Computed values

| crystal | symmetry | case | functional | remark | result |
|---|---|---|---|---|---|
| Re2NbZr | P4/mmm, #123 | under +1.12% shear between [100] and [001] | PET-OMAD-S (machine-learned potential) | without LO-TO splitting | highest phonon wavenumber at q = 0 (without LO–TO splitting) 264 cm-1 |
| Ba2Cd2Au4ZnAg | C222 | - | LDA | doubtful | mean density of states in a window of roughly ±0.2 eV centred on EF 0.395 states/eV per atom |